Calculated properties

Task: estimate the HSE06-D3(BJ)//r2SCAN+rVV10 with a CCSD(T) cluster correction result for the etch step (*NH)Si(CH3)3 + HF(g) + H2O(g) → *NH2 + H2O(g) + SiF(CH3)3(g) (HF breaking the last Si-N back bond, with H2O as the proton's relay) on α-cristobalite SiO2(101) with 4.9 single silanols per nm² (1.63 nm² cell) (remark: not checked against measurements; a proton is already shared or passed in the adsorbed state).
Answer: total adsorption energy of the two co-adsorbed reactants (negative for exothermic adsorption) -1.32 eV